Calculations on orthorhombic La₂SbS (No. 74) with GGA-PBEsol yield an electronic density of states near the Fermi level (within about 0.4 eV) of 0.425 states/eV per atom.